Computed values

r2SCAN+rVV10 run on TlCuSnTe3 (No. 11) finished: electronic DOS at the Fermi energy = 0.39 per eV per atom